Calculated properties

HSE06 gives V_O defect in the interface region of a-HfO2 on a-Al2O3 (mixed Al/Hf coordination (1 Al, 2 Hf), 0.3 Å inside a-Al2O3 from interface 2) (remark: one site in one model; one charge is only metastable; the glass itself may hold the carrier; the defect moves or rebonds away from this site; not converged with the cell's size; a lower structure may be missing; this method missed its lab check; includes rebonding) a vertical charge transition level above the VBM of amorphous HfO2 (charge +1 → +2) of 1.56 eV and a 1D configuration coordinate offset ΔQ, charge states +2/+1 of 17.8 amu^½ Å.